DFT results

Within HSE, InAl₂As₃ in Cc is found to have a minimum interatomic distance of 2.449 Å. The (10-11) surface of SnSb3 in R-3m (12.3 Å film) was studied in HISS+SOC, where its electron work function equals 4.46 eV. LaY2RhPd2Sn3 in Amm2 was studied in r²SCAN, where its volume per atom equals 22.3 A^3/atom. Within HSE06+D3, a sheet of Sn2ZnO3 in Pmmn (2 layers) is found to have a theoretical bandgap energy of 2.19 eV.